Simulation summary

short-circuited WN(0001)/ZrO2(001)/WN(0001) capacitor with a polar Pca2_1 film and W-terminated electrodes, 8 cation planes thick, NiAs-type WN strained to fit the film, abrupt single-domain model, polarization counted from cubic fluorite | r²SCAN+rVV10 (remark: not checked against measurements; the electrode is strained by up to 6.8%) | polarization along the film normal for the mid-film structure at zero electric field, with respect to cubic fluorite 55.0 μC/cm² | D-field in the middle of the film 55.0 μC/cm² | through-thickness strain in the middle of the film relative to bulk strained to the same in-plane lattice -0.2 %
tetragonal KNbO3(001) thin film (space group P4mm) with palladium (001) top and bottom electrodes shorted together, 16 cation planes thick, ending in NbO2 below and KO above, fcc Pd strained to fit the film, abrupt single-domain model, polarized toward the top interface, reached by spontaneous reversal from the opposite polarity | r²SCAN+rVV10 (remark: not checked against measurements; carriers spilled into the film in r2SCAN+rVV10, so barriers and fields reflect a pinned band edge, not the interface) | zero-field out-of-plane polarisation of the structure at the centre of the film 40.8 μC/cm² | D-field in the middle of the film 41.5 μC/cm²
a shorted capacitor of polar (Pca21) Hf0.5Zr0.5O2 (111) between Ru(0001) electrodes, 6 cation planes thick, ordered alloy, at +1% biaxial strain, hcp Ru strained to fit the film, abrupt single-domain model, polarization counted from cubic fluorite | r²SCAN+rVV10 (remark: not checked against measurements) | polarization along the film normal for the mid-film structure at zero electric field, with respect to cubic fluorite 32.8 μC/cm² | D-field in the middle of the film 33.4 μC/cm² | through-thickness strain in the middle of the film relative to bulk strained to the same in-plane lattice 0.0 % | average out-of-plane polar displacement of cations relative to anions in the bulk 0.16 Å
short-circuited NiSi2(111)/GaN(0001)/NiSi2(111) capacitor with a wurtzite film and Si-terminated electrodes, 8 cation planes thick, fluorite-type NiSi2 strained to fit the film, abrupt single-domain model | r²SCAN+rVV10 (remark: not checked against measurements; carriers spilled into the film in r2SCAN+rVV10, so barriers and fields reflect a pinned band edge, not the interface) | normal component of the zero-field polarization for the geometry of the film's central layers, measured from the centrosymmetric layered hexagonal structure 136.5 μC/cm² | D-field in the middle of the film 139.8 μC/cm²
tetragonal KNbO3(001) thin film (space group P4mm) with aluminum (001) top and bottom electrodes shorted together, 17 cation planes thick, ending in NbO2, fcc Al strained to fit the film, abrupt single-domain model | r²SCAN+rVV10 (remark: not checked against measurements; carriers spilled into the film in r2SCAN+rVV10, so barriers and fields reflect a pinned band edge, not the interface) | zero-field out-of-plane polarisation of the structure at the centre of the film 35.5 μC/cm²
a shorted capacitor of wurtzite AlN (0001) between IrO2-ended SrIrO3(001) electrodes, 8 cation planes thick, cubic perovskite SrIrO3 strained to fit the film, single domain | r²SCAN+rVV10 (remark: not checked against measurements; an electrode reconstructed; an interface reacted) | normal component of the zero-field polarization for the geometry of the film's central layers, measured from the centrosymmetric layered hexagonal structure 133.7 μC/cm² | D-field in the middle of the film 132.6 μC/cm² | through-thickness strain in the middle of the film relative to bulk strained to the same in-plane lattice -0.1 %
Ni(111)/wz-GaN(0001)/Ni(111) heterostructure under short-circuit conditions, 8 cation planes thick, fcc Ni strained to fit the film, abrupt single-domain model | r²SCAN+rVV10 (remark: not checked against measurements) | normal component of the zero-field polarization for the geometry of the film's central layers, measured from the centrosymmetric layered hexagonal structure 135.3 μC/cm² | D-field in the middle of the film 136.8 μC/cm² | through-thickness strain in the middle of the film relative to bulk strained to the same in-plane lattice 0.1 % | average out-of-plane polar displacement of cations relative to anions in the bulk 0.64 Å
polar o-phase (Pca21) Hf0.5Zr0.5O2 (111) layer between two grounded Ag (111) contacts, 6 cation planes thick, ordered alloy, fcc Ag strained to fit the film, abrupt single-domain model, polarization counted from cubic fluorite | r²SCAN+rVV10 (remark: not checked against measurements; the electrode is strained by up to 6.6%; an electrode reconstructed) | polarization along the film normal for the mid-film structure at zero electric field, with respect to cubic fluorite 24.5 μC/cm² | D-field in the middle of the film 22.3 μC/cm² | through-thickness strain in the middle of the film relative to bulk strained to the same in-plane lattice 0.1 %
MFM capacitor at V = 0 (film: Pca21 Hf0.5Zr0.5O2 (001), both electrodes: W (110)), 8 cation planes thick, ordered alloy, bcc W strained to fit the film, abrupt single-domain model, polarization counted from cubic fluorite | r²SCAN+rVV10 (remark: not checked against measurements) | polarization along the film normal for the mid-film structure at zero electric field, with respect to cubic fluorite 58.6 μC/cm² | D-field in the middle of the film 59.3 μC/cm² | through-thickness strain in the middle of the film relative to bulk strained to the same in-plane lattice -0.2 % | average out-of-plane polar displacement of cations relative to anions in the bulk 0.29 Å
a shorted capacitor of wurtzite Zn0.67Mg0.33O (0001) between Nb-ended NbN(111) electrodes, 8 cation planes thick, ordered alloy with zigzag chains of the rarer cation, rock-salt NbN strained to fit the film, single domain | r²SCAN+rVV10 (remark: not checked against measurements; an interface reacted; carriers spilled into the film in r2SCAN+rVV10, so barriers and fields reflect a pinned band edge, not the interface) | normal component of the zero-field polarization for the geometry of the film's central layers, measured from the centrosymmetric layered hexagonal structure 79.9 μC/cm² | D-field in the middle of the film 78.4 μC/cm²
short-circuited RhAl/BaTiO3/RhAl (001) heterostructure with Rh-terminated RhAl and with BaTiO3 in the tetragonal P4mm phase, 16 cation planes thick, ending in TiO2 below and BaO above, CsCl-type RhAl strained to fit the film, abrupt single-domain model, polarized toward the top interface | r²SCAN+rVV10 (remark: not checked against measurements; the electrode is strained by up to 5.7%) | zero-field out-of-plane polarisation of the structure at the centre of the film 35.4 μC/cm² | D-field in the middle of the film 35.6 μC/cm² | through-thickness strain in the middle of the film relative to bulk strained to the same in-plane lattice 0.1 %
short-circuited NbN(111)/Ga0.67Sc0.33N(0001)/NbN(111) capacitor with a wurtzite film and N-terminated electrodes, 8 cation planes thick, ordered alloy with zigzag chains of the rarer cation, rock-salt NbN strained to fit the film, abrupt single-domain model | r²SCAN+rVV10 (remark: not checked against measurements; the electrode is strained by up to 6.2%; an electrode reconstructed) | normal component of the zero-field polarization for the geometry of the film's central layers, measured from the centrosymmetric layered hexagonal structure 113.9 μC/cm² | D-field in the middle of the film 112.2 μC/cm² | through-thickness strain in the middle of the film relative to bulk strained to the same in-plane lattice 0.2 %
FE BaTiO3 (tetragonal, P4mm, (001) orientation) contacted on both sides by VN(001) electrodes shorted together, 17 cation planes thick, ending in TiO2, rock-salt VN strained to fit the film, abrupt single-domain model | r²SCAN+rVV10 (remark: not checked against measurements; carriers spilled into the film in r2SCAN+rVV10, so barriers and fields reflect a pinned band edge, not the interface) | zero-field out-of-plane polarisation of the structure at the centre of the film 31.9 μC/cm² | D-field in the middle of the film 31.8 μC/cm²
SrRuO3/t-BaTiO3 (P4mm)/SrRuO3 (001) junction with RuO2-terminated electrodes at zero bias (short circuit), 21 cation planes thick, ending in BaO, cubic perovskite SrRuO3 strained to fit the film, abrupt single-domain model | r²SCAN+rVV10 (remark: not checked against measurements; a band edge is near the Fermi level in r2SCAN+rVV10, so carriers may spill into the film) | zero-field out-of-plane polarisation of the structure at the centre of the film 24.8 μC/cm²
a shorted capacitor of polar (Pca21) Hf0.5Zr0.5O2 (001) between Au(111) electrodes, 8 cation planes thick, ordered alloy, fcc Au strained to fit the film, abrupt single-domain model, polarization counted from cubic fluorite | r²SCAN+rVV10 (remark: not checked against measurements; an electrode reconstructed) | polarization along the film normal for the mid-film structure at zero electric field, with respect to cubic fluorite 55.9 μC/cm² | D-field in the middle of the film 55.9 μC/cm² | through-thickness strain in the middle of the film relative to bulk strained to the same in-plane lattice -0.4 %
Al(111)/wz-Al0.67Sc0.33N(0001)/Al(111) heterostructure under short-circuit conditions, 8 cation planes thick, ordered alloy with zigzag chains of the rarer cation, fcc Al strained to fit the film, abrupt single-domain model, with 1/3 H added for each outermost cation at its top interface, polarized toward the top interface | r²SCAN+rVV10 (remark: not checked against measurements; an electrode reconstructed) | normal component of the zero-field polarization for the geometry of the film's central layers, measured from the centrosymmetric layered hexagonal structure 106.1 μC/cm² | D-field in the middle of the film 106.3 μC/cm² | through-thickness strain in the middle of the film relative to bulk strained to the same in-plane lattice 0.1 %